First-principles data

Q: What does HSE06 give for C_N in Ga7BN8 (space group Cm) (crystallographic site 4b, atomic coordinates (0.08, 0.28, 0.53))?
A: The zero phonon line (electron capture at charge 0) is 2.33 eV, the relaxation energy (electron capture at charge 0) is 0.67 eV, the mean phonon energy (electron capture at charge 0) is 70 meV, the lower bound on the Huang Rhys factor (electron capture at charge 0) is 9.6, the classical barrier to nonradiative capture (electron capture at charge 0) is 1.02 eV and the emission peak if radiative (electron capture at charge 0) is 1.66 eV.